First-principles data

r²SCAN gives Al3H4F5 [C2/c] a density ρ of 2.51 g/cm3, a formation energy with respect to competing phases of 37 meV/atom and a cohesion energy of 4.19 eV per atom.

r2SCAN+rVV10 predicts that Ga5Ni3GeSe12 [Cm] (remark: the magnetic order is undecided) has a largest atomic magnetic moment of 1.30 μ_B, a volume magnetization μ0M of 0.02 T and an energy by which FM order is favored over the best competing order of -51 meV per magnetic atom.